At the RPBE//r2SCAN+rVV10 level, the reaction O-H* + HfCp(OMe)3 → O-Hf(C5H5)(OMe)2* + MeOH (HfCp(OMe)3 = (cyclopentadienyl)trimethoxohafnium) on disordered RuO2 layer on Ru(0001), with 3.8 OH per nm² (a model of ruthenium's native oxide) (1.57 nm² cell) (remark: not checked against measurements; its electronic state is in doubt; one patch of a glass that a learned potential made; the path is probably at a poor site) shows a reaction energy (from the separated reactants to the separated products) of 0.55 eV and a reaction energy (from the separated reactants to the separated products, with the surface annealed) of 0.20 eV.